First-principles data

Within r²SCAN+rVV10, monoclinic CaGe3S4 in Pm is found to have an average volume per atom of 20.6 Å³ per atom. Within DFT-r2SCAN, a (111)-oriented cubic Tm4Rh7Ge6 surface in Im-3m is found to have a surface formation energy of 1.61 J/m^2. triclinic Ag8Hg8NiSb7Se16 in P1 was studied in r²SCAN+rVV10, where its enthalpy of formation equals -0.14 eV per atom. Within DFT-r2SCAN, a (110)-oriented monoclinic Y15CoO16(O2)8 surface in Cm (remark: may be polar) is found to have a surface formation energy of 1.10 J/m^2. Measurements on Y3Al5O12 (Ia-3d) find a density of 4.55 g/cm³ (cubic, synthetic). YAG (Y3Al5O12) was studied in DFT-r2SCAN, where its calculated density equals 4.55 g/cm^3, its ΔE vs. competing phases equals -21 meV per atom and its cohesive energy of the solid equals 6.80 eV per atom. a (110)-oriented tetragonal Zr5Te4 surface in I4/m was studied in DFT-r2SCAN, where its surface formation energy equals 0.50 J/m^2. The (211) surface of CaCu2O4 in I41/a was studied in DFT-r2SCAN, where its ionisation energy equals 5.61 eV. a (101)-oriented orthorhombic NbIrGe surface in Pnma was studied in DFT-r2SCAN, where its surface formation energy equals 2.18 J/m^2. tetragonal Ta4NiGa in P4/mcc was studied in DFT-r2SCAN, where its bulk modulus B_0 equals 214 GPa. Within DFT-HSE06, scheelite ThGeO4 is found to have a theoretical E_g (direct) of 6.08 eV. Within DFT-r2SCAN, monoclinic Rb3GdBr6 in C2 is found to have an average volume per atom of 45.9 Å³ per atom. rhombohedral As2Te2Se in R-3m was studied in r²SCAN+D4, where its bulk modulus B_0 equals 33 GPa.